Computed values

Calculations on a (100)-oriented film of Pt2GeSi (about 8 Å thick ({110} on the underlying tetragonal axes), with Ta for the outermost Ge) with PW91 yield a work function of 4.74 eV.

With PBEsol, we obtain for the (100) surface plane of orthorhombic Ti2CSi in Pmn21 (7.5 Å film) a work function of 3.54 eV.

Calculations on the (010) surface of Pt3Ge in C2/m (7.8 Å film) with PBEsol yield a work function of 5.33 eV.

Calculations on the (110) surface plane of orthorhombic CoNiSi2 in Pmm2 (4.3 Å film) with PBEsol yield a work function of 4.99 eV.

Calculations on a 2D sheet of monoclinic MoReS4 in C2/m (2 layers) with r²SCAN+D3(BJ)-ATM yield a work function of 4.52 eV.

Calculations on the (110) surface plane of tetragonal LaIrP in I41md (5.8 Å film) with PBEsol yield a work function of 3.31 eV.

With PBE, we obtain for the (110) surface plane of tetragonal Zr2PtZn in P4mm (7.1 Å film) a work function of 4.09 eV.

With vdW-DF-C09, we obtain for a sheet of NbWMoS6 in Cm (2 layers) a work function of 6.03 eV.